Relaxed structures from a DFT study of the Zn vacancy at the Se core of the 30° Shockley partial in ZnSe (F-43m)

They can include metastable forms and reference structures, such as a clean host or a free molecule. Learned potentials proposed many of the starting structures, and made any amorphous part.

The defect in the dipole's cell (Se288Zn287, charge +3, net moment 1 μB), relaxed in r2SCAN:
575
Lattice="21.4935 -19.6491 0.9503 20.2659 19.6491 -1.1305 0 0 16.0278" pbc="T T T"
Zn 13.334 10.177 -0.46
Zn 27.232 10.249 -0.507
Se 27.235 12.691 -0.456
Se 22.655 6.131 -0.357
Zn 17.976 6.896 -0.365
Zn 24.948 6.97 -0.412
Se 17.978 9.36 -0.39
Se 24.933 9.415 -0.424
Zn 20.292 10.195 -0.379
Se 13.364 12.648 -0.447
Se 20.317 12.653 -0.352
Zn 15.693 13.455 -0.367
Zn 22.627 13.491 -0.377
Zn 22.715 3.684 -0.278
Se 22.683 15.947 -0.305
Zn 18.084 16.753 -0.262
Se 25.25 -0.418 -0.069
Zn 20.605 0.404 -0.096
Zn 27.496 0.467 -0.096
Se 23.127 -3.678 0.106
Zn 18.458 -2.862 0.112
Zn 25.436 -2.874 0.119
Se 16.166 -3.694 0.212
Se 30.215 -3.623 0.223
Zn 16.232 -6.134 0.278
Zn 30.195 -6.123 0.307
Se 13.926 -6.97 0.383
Zn 9.281 -6.169 0.587
Zn 32.567 -2.917 0.571
Se 9.281 -3.724 0.688
Se 37.245 -3.729 0.662
Zn 11.576 -2.906 0.657
Zn 4.724 -2.855 0.773
Se 39.711 -0.434 0.816
Se 4.86 -0.396 0.861
Se 32.78 -0.421 0.861
Zn 2.56 0.435 0.939
Zn 9.371 0.414 0.95
Zn 37.426 0.406 0.865
Se 37.586 2.854 1.067
Zn 5.081 3.71 1.127
Se 9.762 2.837 1.199
Zn 33.084 3.793 1.209
Se 33.063 6.212 1.285
Zn 7.49 6.951 1.282
Se 11.591 -0.51 1.377
Zn 30.752 0.67 1.401
Zn 12.188 3.5 1.415
Se 30.755 3.036 1.453
Se 12.159 6.009 1.467
Zn 28.401 7.017 1.467
Se 14.492 9.341 1.547
Se 28.395 9.446 1.486
Se 19.167 6.105 1.645
Se 26.119 6.156 1.589
Zn 14.475 6.868 1.567
Zn 21.473 6.934 1.643
Se 21.457 9.386 1.622
Zn 16.813 10.17 1.609
Zn 23.762 10.217 1.586
Se 16.846 12.635 1.634
Se 23.77 12.667 1.62
Zn 26.072 13.494 1.557
Se 16.919 2.81 1.663
Se 23.886 2.856 1.736
Zn 19.212 3.65 1.715
Zn 26.152 3.719 1.658
Zn 19.165 13.468 1.656
Se 19.228 15.929 1.731
Zn 21.547 16.778 1.713
Se 14.938 -0.504 1.943
Se 21.77 -0.418 1.935
Se 28.716 -0.405 1.93
Zn 17.158 0.353 1.926
Zn 24.055 0.414 1.912
Se 24.244 -16.765 2.083
Zn 19.637 -15.95 2.136
Se 19.627 -3.681 2.129
Se 26.647 -3.665 2.14
Zn 21.932 -2.867 2.093
Se 19.701 -13.5 2.219
Se 26.648 -13.486 2.173
Zn 22.018 -12.669 2.182
Se 22.044 -10.215 2.217
Zn 24.361 -9.398 2.211
Se 24.36 -6.938 2.19
Zn 19.695 -6.131 2.207
Zn 26.678 -6.135 2.221
Zn 28.972 -2.891 2.184
Zn 15.119 -12.641 2.314
Se 29.013 -10.23 2.262
Zn 17.414 -9.397 2.279
Se 31.361 -6.956 2.33
Se 17.384 -6.95 2.282
Zn 15.103 -2.854 2.283
Se 15.096 -10.201 2.371
Zn 31.342 -9.44 2.366
Zn 12.783 -6.29 2.433
Zn 10.447 -9.422 2.508
Zn 33.698 -6.186 2.503
Se 12.846 -3.874 2.466
Se 10.442 -6.987 2.566
Se 33.746 -3.707 2.576
Zn 8.118 -2.892 2.692
Zn 36.098 -2.911 2.669
Se 5.825 -3.707 2.77
Se 8.107 -0.432 2.842
Zn 40.884 0.412 2.825
Se 36.247 -0.443 2.853
Zn 5.87 0.476 2.924
Zn 34.001 0.456 2.887
Se 1.426 -0.411 2.953
Se 6.224 2.899 3.143
Zn 36.477 3.708 3.082
Se 34.153 2.884 3.19
Zn 8.588 3.678 3.184
Se 8.645 6.128 3.3
Zn 31.905 7.012 3.309
Zn 10.998 6.873 3.448
Se 11.01 9.355 3.429
Se 13.418 2.765 3.528
Zn 29.553 3.821 3.473
Se 29.584 6.233 3.457
Zn 13.334 10.168 3.543
Zn 27.226 10.241 3.502
Se 27.227 12.683 3.547
Zn 15.733 3.627 3.633
Se 15.671 6.083 3.589
Zn 17.989 6.91 3.639
Zn 24.942 6.965 3.596
Se 17.981 9.367 3.617
Se 24.927 9.409 3.584
Zn 20.294 10.197 3.628
Se 13.363 12.641 3.558
Zn 15.693 13.451 3.637
Zn 22.625 13.489 3.633
Se 20.412 2.844 3.739
Se 27.33 2.89 3.666
Zn 22.704 3.679 3.728
Se 22.648 6.126 3.65
Se 20.316 12.654 3.656
Se 22.677 15.945 3.71
Zn 18.083 16.753 3.741
Se 11.579 -0.622 3.781
Se 25.248 -0.42 3.928
Zn 13.891 0.369 3.896
Zn 20.605 0.403 3.933
Zn 27.495 0.465 3.906
Se 18.317 -0.431 3.979
Se 20.773 -16.782 4.129
Zn 23.093 -15.941 4.095
Se 23.126 -3.68 4.104
Zn 18.484 -2.87 4.145
Zn 25.435 -2.875 4.122
Se 23.168 -13.488 4.178
Zn 18.562 -12.673 4.23
Zn 25.491 -12.669 4.181
Se 25.526 -10.208 4.215
Zn 20.883 -9.403 4.222
Se 20.867 -6.949 4.206
Se 27.866 -6.928 4.235
Zn 23.18 -6.136 4.186
Se 30.214 -3.625 4.23
Se 16.245 -13.498 4.299
Se 18.569 -10.224 4.272
Zn 27.851 -9.401 4.256
Zn 16.234 -6.168 4.308
Zn 30.194 -6.125 4.313
Se 16.198 -3.727 4.284
Zn 13.945 -9.422 4.407
Zn 11.597 -3.064 4.373
Se 11.622 -10.206 4.497
Se 13.925 -6.982 4.464
Zn 9.272 -6.188 4.58
Zn 32.567 -2.918 4.578
Se 9.278 -3.739 4.653
Se 37.244 -3.732 4.668
Zn 9.408 0.443 4.709
Zn 4.716 -2.862 4.795
Se 39.711 -0.433 4.814
Se 4.839 -0.405 4.946
Se 32.78 -0.422 4.87
Zn 37.426 0.409 4.867
Zn 2.546 0.435 4.989
Se 37.584 2.859 5.074
Se 9.799 2.817 5.189
Zn 5.069 3.714 5.152
Zn 33.082 3.785 5.217
Se 33.062 6.203 5.293
Zn 7.481 6.964 5.295
Zn 30.749 0.665 5.409
Se 30.753 3.031 5.46
Zn 12.183 3.556 5.459
Se 12.161 6.032 5.483
Zn 28.406 7.024 5.472
Se 28.405 9.456 5.492
Se 26.124 6.16 5.594
Zn 14.487 6.875 5.579
Se 14.493 9.345 5.556
Se 21.46 9.389 5.63
Zn 16.814 10.172 5.617
Zn 23.765 10.225 5.593
Se 16.843 12.636 5.642
Se 23.783 12.678 5.626
Zn 26.087 13.511 5.564
Se 16.914 2.825 5.691
Se 23.891 2.859 5.738
Zn 19.231 3.651 5.73
Zn 26.156 3.723 5.663
Se 19.165 6.104 5.653
Zn 21.473 6.937 5.651
Zn 19.161 13.466 5.664
Se 19.219 15.926 5.739
Zn 21.534 16.77 5.722
Se 21.801 -0.424 5.936
Se 28.71 -0.407 5.936
Zn 17.106 0.388 5.947
Zn 24.079 0.418 5.917
Se 24.235 -16.764 6.098
Zn 19.637 -15.947 6.141
Se 19.658 -3.697 6.143
Se 26.643 -3.666 6.147
Zn 21.957 -2.873 6.103
Se 14.773 -0.443 6.073
Se 19.698 -13.496 6.226
Se 26.643 -13.484 6.189
Zn 22.016 -12.668 6.187
Se 22.04 -10.213 6.224
Zn 24.358 -9.397 6.215
Se 24.356 -6.937 6.197
Zn 19.712 -6.147 6.216
Zn 26.676 -6.136 6.226
Zn 15.012 -2.884 6.247
Zn 28.969 -2.892 6.189
Zn 15.124 -12.671 6.322
Se 29.011 -10.222 6.269
Zn 17.428 -9.418 6.291
Se 17.406 -6.974 6.298
Se 31.363 -6.956 6.333
Se 15.115 -10.237 6.381
Zn 31.344 -9.441 6.366
Zn 10.458 -9.404 6.514
Zn 33.7 -6.186 6.507
Zn 12.738 -6.123 6.452
Se 12.679 -3.638 6.488
Se 10.442 -6.96 6.573
Se 33.748 -3.706 6.582
Zn 8.191 -2.884 6.693
Zn 36.101 -2.91 6.675
Se 5.876 -3.683 6.775
Se 8.428 -0.421 6.807
Zn 40.857 0.416 6.834
Se 36.251 -0.442 6.859
Zn 6.08 0.43 6.91
Zn 34.004 0.457 6.895
Se 1.387 -0.419 6.967
Se 6.257 2.876 7.141
Zn 36.478 3.709 7.094
Se 34.154 2.885 7.199
Zn 8.6 3.675 7.185
Se 8.649 6.128 7.298
Zn 31.905 7.013 7.313
Se 11.009 9.372 7.436
Zn 29.553 3.823 7.479
Se 29.584 6.234 7.463
Zn 10.991 6.897 7.46
Zn 13.335 10.177 7.55
Zn 27.229 10.242 7.506
Se 13.374 2.764 7.579
Se 15.665 6.076 7.604
Zn 17.988 6.907 7.649
Zn 24.948 6.968 7.601
Se 17.98 9.366 7.624
Se 24.93 9.412 7.589
Zn 20.295 10.198 7.634
Se 13.364 12.648 7.566
Se 27.228 12.684 7.556
Zn 15.694 13.455 7.645
Zn 22.627 13.491 7.637
Se 20.429 2.849 7.746
Se 27.33 2.891 7.673
Zn 15.723 3.621 7.673
Zn 22.72 3.685 7.733
Se 22.654 6.13 7.656
Se 20.318 12.656 7.662
Se 22.682 15.947 7.71
Zn 18.084 16.754 7.752
Se 18.344 -0.433 7.93
Se 25.249 -0.419 7.942
Zn 20.632 0.408 7.915
Zn 27.496 0.466 7.917
Se 20.766 -16.78 8.136
Zn 23.085 -15.937 8.105
Se 23.13 -3.68 8.122
Zn 18.486 -2.878 8.131
Zn 25.439 -2.874 8.133
Se 23.165 -13.485 8.185
Zn 18.562 -12.672 8.244
Zn 25.485 -12.659 8.19
Se 25.526 -10.202 8.221
Zn 20.885 -9.403 8.235
Se 20.869 -6.949 8.226
Se 27.867 -6.925 8.24
Zn 23.183 -6.137 8.199
Se 16.188 -3.715 8.23
Se 30.214 -3.623 8.235
Zn 13.796 0.428 8.16
Se 16.245 -13.497 8.319
Se 18.57 -10.222 8.295
Zn 27.851 -9.396 8.265
Zn 16.241 -6.165 8.297
Zn 30.195 -6.123 8.316
Zn 13.947 -9.428 8.381
Se 13.931 -6.986 8.403
Se 11.623 -10.204 8.501
Zn 9.274 -6.194 8.597
Zn 11.573 -3.041 8.609
Zn 32.567 -2.917 8.583
Se 9.263 -3.743 8.695
Se 37.245 -3.728 8.676
Zn 4.721 -2.854 8.789
Se 39.711 -0.434 8.832
Se 4.861 -0.396 8.883
Se 32.78 -0.421 8.875
Zn 37.425 0.406 8.879
Zn 9.313 0.48 8.923
Zn 2.559 0.435 8.957
Se 37.586 2.855 9.083
Zn 5.078 3.712 9.145
Se 11.542 -0.58 9.25
Se 9.768 2.865 9.217
Zn 33.084 3.795 9.224
Se 33.064 6.214 9.301
Zn 7.483 6.959 9.299
Zn 30.752 0.672 9.416
Se 30.755 3.038 9.467
Zn 12.165 3.593 9.527
Se 12.154 6.062 9.49
Zn 28.404 7.02 9.48
Se 28.398 9.45 9.5
Se 26.123 6.16 9.602
Zn 14.485 6.89 9.594
Se 14.495 9.357 9.562
Se 21.464 9.395 9.637
Zn 16.818 10.179 9.624
Zn 23.769 10.224 9.6
Se 16.849 12.643 9.648
Se 23.776 12.674 9.634
Zn 26.078 13.499 9.573
Se 16.953 2.844 9.699
Se 23.891 2.86 9.748
Zn 19.26 3.676 9.737
Zn 26.157 3.722 9.672
Se 19.179 6.122 9.661
Zn 21.486 6.946 9.658
Zn 19.168 13.472 9.67
Se 19.231 15.932 9.746
Zn 21.55 16.779 9.729
Se 28.716 -0.404 9.944
Zn 17.294 0.423 9.949
Zn 24.064 0.417 9.926
Se 15.038 -0.47 10.04
Se 21.779 -0.416 9.95
Se 24.243 -16.764 10.097
Zn 21.942 -2.864 10.111
Zn 19.637 -15.95 10.152
Se 19.702 -13.5 10.235
Se 26.645 -13.485 10.187
Zn 22.019 -12.669 10.197
Se 22.046 -10.215 10.233
Zn 24.363 -9.398 10.226
Se 24.363 -6.938 10.205
Zn 19.7 -6.134 10.227
Zn 26.681 -6.135 10.235
Se 19.635 -3.681 10.152
Se 26.649 -3.664 10.155
Zn 28.974 -2.89 10.197
Zn 15.119 -12.638 10.332
Se 29.011 -10.224 10.274
Zn 17.414 -9.392 10.303
Se 17.383 -6.939 10.315
Se 31.361 -6.949 10.34
Zn 15.085 -2.923 10.258
Se 15.096 -10.197 10.395
Zn 31.34 -9.43 10.373
Zn 10.45 -9.421 10.523
Zn 12.79 -6.303 10.451
Zn 33.699 -6.183 10.514
Se 12.834 -3.873 10.476
Se 10.446 -6.983 10.581
Se 33.746 -3.704 10.59
Zn 8.125 -2.889 10.711
Zn 36.098 -2.909 10.682
Se 5.833 -3.7 10.784
Se 8.142 -0.421 10.846
Zn 40.886 0.412 10.84
Se 36.246 -0.442 10.867
Zn 5.888 0.476 10.938
Zn 34 0.458 10.901
Se 1.429 -0.41 10.97
Zn 36.477 3.709 11.096
Se 6.229 2.901 11.157
Se 34.153 2.886 11.205
Zn 8.588 3.69 11.222
Se 8.641 6.141 11.314
Zn 31.908 7.022 11.325
Se 11.006 9.387 11.443
Zn 29.555 3.827 11.487
Se 29.588 6.239 11.471
Zn 10.984 6.915 11.47
Zn 27.235 10.253 11.517
Se 13.432 2.814 11.554
Se 15.681 6.107 11.608
Zn 24.952 6.975 11.61
Se 17.988 9.38 11.631
Se 24.937 9.419 11.598
Zn 13.336 10.181 11.558
Zn 20.301 10.206 11.642
Se 13.365 12.652 11.573
Se 27.241 12.697 11.561
Zn 22.631 13.494 11.648
Se 11.646 -0.572 11.676
Se 27.333 2.894 11.68
Zn 15.754 3.656 11.682
Zn 22.723 3.69 11.744
Se 22.659 6.136 11.665
Zn 18.001 6.924 11.659
Se 20.321 12.661 11.67
Zn 15.695 13.456 11.652
Se 22.685 15.949 11.724
Se 20.433 2.857 11.76
Zn 18.084 16.755 11.755
Se 25.251 -0.417 11.945
Zn 27.498 0.469 11.921
Se 18.342 -0.412 12.003
Zn 13.927 0.439 12.008
Zn 20.63 0.416 11.956
Se 20.774 -16.782 12.143
Zn 23.094 -15.941 12.111
Se 23.129 -3.678 12.122
Zn 25.438 -2.872 12.138
Se 23.17 -13.488 12.193
Zn 18.563 -12.67 12.246
Zn 25.493 -12.668 12.199
Se 25.529 -10.208 12.23
Zn 20.887 -9.401 12.237
Se 20.871 -6.947 12.224
Se 27.868 -6.926 12.249
Zn 23.184 -6.135 12.201
Se 30.215 -3.622 12.245
Zn 18.481 -2.859 12.158
Se 16.246 -13.496 12.315
Se 18.572 -10.22 12.289
Zn 27.853 -9.399 12.273
Zn 16.227 -6.123 12.332
Zn 30.195 -6.123 12.327
Se 16.174 -3.664 12.306
Zn 13.947 -9.399 12.428
Zn 11.618 -3.009 12.397
Se 11.627 -10.194 12.514
Se 13.923 -6.953 12.494
Zn 9.285 -6.166 12.597
Zn 32.567 -2.915 12.592
Se 9.302 -3.712 12.664
Se 37.246 -3.727 12.682
Zn 9.41 0.489 12.723
Zn 4.725 -2.858 12.813
Se 39.711 -0.432 12.828
Se 32.779 -0.42 12.883
Zn 37.426 0.41 12.881
Se 4.857 -0.402 12.96
Zn 2.559 0.435 13.002
Se 37.585 2.859 13.087
Se 9.834 2.844 13.193
Zn 5.073 3.713 13.17
Zn 33.083 3.79 13.231
Se 33.064 6.209 13.307
Zn 7.484 6.965 13.319
Zn 30.749 0.669 13.424
Se 30.754 3.035 13.475
Se 12.158 6.081 13.482
Zn 28.411 7.034 13.487
Se 28.413 9.467 13.507
Zn 12.255 3.611 13.558
Se 26.13 6.167 13.609
Zn 14.489 6.891 13.605
Se 14.497 9.359 13.571
Se 21.466 9.397 13.644
Zn 16.818 10.179 13.633
Zn 23.772 10.231 13.608
Se 23.79 12.684 13.641
Zn 26.095 13.519 13.58
Se 16.935 2.846 13.708
Zn 19.241 3.663 13.749
Zn 26.161 3.729 13.679
Se 19.175 6.116 13.669
Zn 21.481 6.945 13.667
Se 16.846 12.642 13.656
Zn 19.164 13.469 13.678
Zn 21.537 16.772 13.736
Se 23.897 2.864 13.757
Se 19.221 15.928 13.752
Zn 24.081 0.422 13.935
Se 21.804 -0.419 13.96
Se 28.712 -0.404 13.951
Zn 17.053 0.39 13.955
Se 24.239 -16.764 14.112
Zn 21.951 -2.868 14.117
Se 14.749 -0.324 14.129
Zn 19.638 -15.948 14.154
Se 19.701 -13.497 14.239
Se 26.646 -13.484 14.204
Zn 22.018 -12.667 14.202
Se 22.043 -10.213 14.238
Zn 24.361 -9.397 14.231
Se 24.359 -6.936 14.212
Zn 19.71 -6.136 14.229
Zn 26.678 -6.135 14.242
Se 19.651 -3.687 14.155
Se 26.645 -3.664 14.162
Zn 28.97 -2.89 14.205
Zn 15.125 -12.662 14.336
Se 29.012 -10.22 14.286
Zn 17.426 -9.402 14.302
Se 17.402 -6.955 14.307
Zn 14.992 -2.751 14.292
Se 15.116 -10.227 14.395
Zn 31.342 -9.433 14.388
Se 31.363 -6.95 14.351
Zn 10.465 -9.382 14.53
Zn 33.7 -6.182 14.523
Zn 12.736 -6.05 14.48
Se 12.669 -3.562 14.526
Se 10.451 -6.935 14.59
Se 33.748 -3.703 14.597
Zn 8.208 -2.867 14.714
Zn 36.101 -2.908 14.689
Se 5.891 -3.676 14.79
Se 8.458 -0.411 14.821
Zn 40.859 0.417 14.846
Se 36.251 -0.441 14.873
Zn 6.106 0.43 14.928
Zn 34.004 0.457 14.908
Se 1.39 -0.418 14.976
Zn 36.479 3.709 15.106
Se 6.264 2.876 15.153
Se 34.154 2.886 15.212
Zn 8.616 3.658 15.198
Se 8.657 6.12 15.312
Zn 31.906 7.019 15.327
Se 13.365 2.683 15.508
Zn 29.553 3.825 15.494
Se 29.586 6.237 15.477
Zn 11.001 6.892 15.485
Se 11.009 9.371 15.454
Se 15.66 6.057 15.612
Se 27.332 2.893 15.689
Zn 15.631 3.571 15.667
Se 20.426 2.85 15.764
Se 18.323 -0.422 15.943
Se 20.768 -16.78 16.15
Zn 23.087 -15.938 16.119
Se 23.166 -13.485 16.2
Zn 25.487 -12.66 16.205
Se 25.526 -10.203 16.236
Zn 20.885 -9.4 16.246
Se 20.868 -6.947 16.236
Zn 23.181 -6.135 16.211
Se 16.246 -13.496 16.329
Zn 18.563 -12.671 16.254
Se 18.571 -10.221 16.3
Zn 27.852 -9.397 16.283
Se 27.868 -6.925 16.257
Zn 13.945 -9.411 16.392
Se 11.624 -10.198 16.514
